Calculated properties

orthorhombic K2Sn3O7 (Pnma)
functional: r2SCAN
total magnetic moment per atom: 0.0 μB per atom